Simulation summary

[LAK on r²SCAN geometries] amorphous InGaZnO_x (In/Ga/Zn molar ratio 1/1/4), Zn atom (bonded to 4 O and 1 H; to 4 O without the defect; 2.23 Å from the defect) at an O vacancy holding one H (charge -1; as H on metal; the missing O was bonded to 1 In and 3 Zn; nearest metals Zn at 1.6 Å, Zn at 1.8 Å, In at 2.0 Å, Zn at 2.1 Å and Zn at 3.5 Å) (remark: such values missed their lab check; a learned potential made the glass; it may ionize in a larger cell; metals trap two of the electrons, and in HSE06 such forms are almost never as stable as charge +1): nuclear quadrupole coupling constant C_Q of ⁶⁷Zn = -20.0 MHz
[HSE06 on r²SCAN geometries] a-InZnO (In:Zn = 1:5), Zn atom (bonded to 4 O; 3.28 Å from the defect) at an O vacancy holding two H (charge 0; as two H on metals; the missing O was bonded to 1 In and 3 Zn; nearest metals Zn at 2.0 Å, Zn at 2.1 Å, In at 2.4 Å, Zn at 2.6 Å and Zn at 2.6 Å) (remark: such values missed their lab check; a learned potential made the glass): nuclear quadrupole coupling constant C_Q of ⁶⁷Zn = -16.5 MHz
[HSE06 on r²SCAN geometries] amorphous Ga-Zn oxide (Ga:Zn = 5:1), Zn atom (bonded to 4 O; to 5 O without the defect; 2.53 Å from the defect) at an O vacancy (charge 0; the missing O was bonded to 2 Ga and 2 Zn; nearest metals Ga at 1.5 Å, Ga at 1.7 Å, Zn at 2.5 Å, Zn at 2.6 Å and Ga at 3.3 Å) (remark: such values missed their lab check; a learned potential made the glass): nuclear quadrupole coupling constant C_Q of ⁶⁷Zn = 35.3 MHz
[LAK on r²SCAN geometries] amorphous InGaZnO_x (In/Ga/Zn molar ratio 3/1/2), Zn atom (neighbours O at 1.94, 1.96 and 2.00 Å; H at 1.68 Å; nearest metal Zn at 3.06 Å; 1.68 Å from the defect) at an O vacancy holding one H (charge +1; as H on metal; the missing O was bonded to 3 In and 1 Zn; nearest metals Zn at 1.7 Å, In at 2.2 Å, In at 2.5 Å, In at 2.6 Å and In at 3.4 Å) (remark: such values missed their lab check; a learned potential made the glass; includes a lasting rearrangement of the glass): nuclear quadrupole coupling constant C_Q of ⁶⁷Zn = 15.5 MHz, quadrupolar asymmetry parameter η_Q = 0.82
[LAK on r²SCAN geometries] amorphous InGaZnO_x (In/Ga/Zn molar ratio 1/1/2), Zn atom (bonded to 3 O at 1.85 to 1.99 Å), sample 2, generated by quenching, no defect introduced (remark: such values missed their lab check; a learned potential made the glass): nuclear quadrupole coupling constant C_Q of ⁶⁷Zn = 53.7 MHz
[HSE06 on r²SCAN geometries] amorphous InGaZnO4, Zn atom (bonded to 4 O; 3.45 Å from the defect) at an O vacancy (charge 0; the missing O was bonded to 2 In and 2 Zn; nearest metals In at 1.7 Å, Zn at 1.8 Å, In at 2.4 Å, Ga at 3.0 Å and Zn at 3.5 Å) (remark: such values missed their lab check; a learned potential made the glass; includes a lasting rearrangement of the glass): nuclear quadrupole coupling constant C_Q of ⁶⁷Zn = 36.6 MHz
[LAK on r²SCAN geometries] a-GaZnO (Ga:Zn = 1:1), Zn atom (bonded to 4 O; 2.40 Å from the defect) at interstitial H (charge +1; as a hydroxyl; nearest metals Zn at 2.4 Å, Zn at 2.4 Å, Zn at 2.5 Å, Ga at 2.6 Å and Ga at 2.7 Å) (remark: such values missed their lab check; a learned potential made the glass; includes a lasting rearrangement of the glass): nuclear quadrupole coupling constant C_Q of ⁶⁷Zn = -15.2 MHz
[LAK on r²SCAN geometries] amorphous InGaZnO_x (In/Ga/Zn molar ratio 1/3/6), Zn atom (bonded to 4 O; 3.49 Å from the defect) at an O vacancy holding two H (charge +2; as one H on metal and a hydroxyl; the missing O was bonded to 1 In, 1 Ga and 2 Zn; nearest metals Ga at 1.9 Å, Zn at 2.0 Å, Zn at 2.2 Å, In at 3.1 Å and Ga at 3.5 Å) (remark: such values missed their lab check; a learned potential made the glass): nuclear quadrupole coupling constant C_Q of ⁶⁷Zn = 18.5 MHz